Computed values

compound  case  method  remark  lg(k_fwd/s⁻¹) at 200 °C  lg(k_fwd/s⁻¹) at 300 °C  lg(k_fwd/s⁻¹) at 400 °C
the reaction Ir(CH2CHCH2)(CO)3* → Ir(CH2CCH2)(CO)3* + H* on Ir(211) precovered with 2.2 CH2CHCH2 per nm²  1.82 nm² cell  harmonic transition-state theory on optB88-vdW//rev-vdW-DF2  the same calculation in rev-vdW-DF2 missed its lab check on clean surfaces' barriers; it may split as it lands; may be too fast, as any rise to the separated fragments isn't counted  8.7  9.3  9.7